DFT results

At the DFT (r2SCAN) level, (111) cleavage through a layer of interstitial H in Al [Fm-3m] (3.63 H atoms/nm² (1 per 4 primitive surface cells), charge-neutral supercell, cleaved between atomic layers 2.30 Å apart) shows a cleavage stress σ at an opening of 0.25 Å (unrelaxed) of 9.66 GPa, a cleavage stress σ at an opening of 0.45 Å (unrelaxed) of 11.2 GPa, a cleavage stress σ at an opening of 0.65 Å (unrelaxed) of 10.2 GPa, a cleavage stress σ at an opening of 0.9 Å (unrelaxed) of 8.12 GPa, a cleavage stress σ at an opening of 1.4 Å (unrelaxed) of 4.90 GPa and a cleavage stress σ at an opening of 2.2 Å (unrelaxed) of 2.21 GPa.

At the DFT (r2SCAN) level, decohesion between adjacent (110) planes in Cu [Fm-3m] (cleaved between atomic layers spaced 1.26 Å apart) shows a cleavage stress σ at an opening of 0.15 Å (unrelaxed) of 12.6 GPa, a cleavage stress σ at an opening of 0.3 Å (unrelaxed) of 19.2 GPa, a cleavage stress σ at an opening of 0.45 Å (unrelaxed) of 22.1 GPa, a cleavage stress σ at an opening of 0.56 Å (unrelaxed) of 22.5 GPa, a cleavage stress σ at an opening of 0.6 Å (unrelaxed) of 22.5 GPa and a cleavage stress σ at an opening of 0.8 Å (unrelaxed) of 21.5 GPa.